compound & symmetry & method & √⟨u_c²⟩ of Cs at 298 K [Å] & rms displacement of Cs perpendicular to c at 298 K [Å] & √⟨u_c²⟩ of Sm at 298 K [Å] & rms displacement of Sm perpendicular to c at 298 K [Å] & √⟨u_c²⟩ of S at 298 K [Å] & rms displacement of S perpendicular to c at 298 K [Å] \\
\hline
CsSmS$_2$ & R-3m, rhombohedral & r²SCAN+rVV10 & 0.113 & 0.135 & 0.095 & 0.084 & 0.095 & 0.095 \\